Crystal  Symmetry  System  Method  Remark  Static dielectric constant  measured
orthorhombic tridymite (SiO2)  C2221  -2.4% biaxial strain parallel to (001)  DFT (PBE)  -  4.0  unstrained SiO2 (amorphous, vitreous silica): static permittivity 4
HfSiO4  Cmmm  in the unit cell of TiSiO4  DFT (PBEsol)  -  16.6  unstrained HfSiO4 (amorphous): static permittivity 15
HT-clinoenstatite MgSiO3  -  +1% [100] uniaxial strain  DFT (PBE)  -  7.0  unstrained MgSiO3 (enstatite, Pbca): static permittivity 8.23
Al4P3As  I-42m  +0.5% biaxial strain parallel to (001)  DFT (PBEsol)  -  10.8  -
LiF  -  -  DFT (PBEsol)  -  8.7  static permittivity 9.04 (at lowest measured infrared frequency, infrared optical spectra)
cubic SrF2  Fm-3m  at 4 GPa  DFT (PBE)  -  6.8  SrF2 (Fm-3m) at ambient pressure: static permittivity 6.45 (single crystal, 300 K, at 8.5 GHz)
MgZnSi2O6  R3  -  DFT (PBEsol)  -  11.2  -
LiNaO  P4/nmm  -  DFT (PBEsol)  -  10.0  -
4H-SiC  -  (0001) in-plane biaxial strain of +3%, no out-of-plane cell relaxation  DFT (PBE)  -  10.9  SiC (4H, P63mc): static permittivity 10 (298 K, undoped)
KLaNBr  R3m  -0.8% biaxial strain in the (11-20) plane  DFT (PBEsol)  -  13.0  -
t-ZrO2  -  -2.25% [110] uniaxial strain  DFT (PBEsol)  -  43.0  unstrained ZrO2 (tetragonal, P42/nmc): static permittivity 26 (ceramic, 298 K, at 100 kHz)
Ga3AlP4  P3m1  -  DFT (PBEsol)  -  11.9  -
HfO2  P42/nmc  pressure: 4 GPa  DFT-LDA  -  42.5  HfO2 (phase not stated): static permittivity 25 (gate dielectric)
fluorite-type MgF2  -  -  DFT-LDA  -  8.4  MgF2 (phase not stated): static permittivity 5.5 (at radar frequencies)
Al4P2AsSb  Pmm2  +1% [100] uniaxial strain  DFT (PBE)  doubtful  11.8  -
Mo2Se3Te  P3m1  (0001) in-plane biaxial strain of +1.6%, no out-of-plane cell relaxation  PBE+D3(BJ)  doubtful  16.3  -
CdCl2  R-3m  -  PBE+D3(BJ)  -  7.0  -
InBN2  P3m1  -  DFT (PBEsol)  doubtful  24.3  -
InAl2P2As  P3m1  +3.38% shear, axes [1-100] and [11-20]  DFT (PBE)  doubtful  12.5  -
B2 RbCl  -  +3% biaxial strain parallel to (111)  DFT (PBE)  -  11.9  unstrained RbCl (NaCl type, Fm-3m): static permittivity 4.92
Mg4TeSe3  P-43m  -  DFT (PBEsol)  -  7.5  -
ScAl5N6  C2/m  under uniaxial strain of +2% in the [010] direction, other dimensions fixed  DFT (PBEsol)  -  26.1  -
GaP  R-3m  +1% biaxial strain in the (11-20) plane, other dimensions held  DFT (PBEsol)  doubtful  14.1  unstrained GaP (zincblende, F-43m): static permittivity 11.02
Hf2SnSiO8  I-4m2  -  DFT (PBEsol)  doubtful: two programs disagree under PBEsol  34.9  -
InGa3AlP5  R3m  (0001) in-plane biaxial strain of +2.25%, no out-of-plane cell relaxation  DFT (PBEsol)  doubtful  13.2  -
HfTi3O8  C222  -  r2SCAN meta-GGA  -  94.5  -
NaMgP  P63mc  -  DFT-LDA  doubtful  11.1  -
In2GaAl2P5  R3m  -  r2SCAN meta-GGA  -  11.1  -
rock-salt CsBr  Fm-3m  at 3 GPa  DFT (PBE)  -  4.7  CsBr (Pm-3m) at ambient pressure: static permittivity 6.67
AlN  P-6m2  -  r2SCAN meta-GGA  -  30.2  AlN (wurtzite, P63mc): static permittivity 8.5 (approximate)
MgZnO2  P3m1  +3.6% [0001] uniaxial strain  DFT (PBE)  -  8.0  -
fluorite CaF2  -  -  DFT-LDA  -  7.2  static permittivity 6.7 (fluorite, 293 K)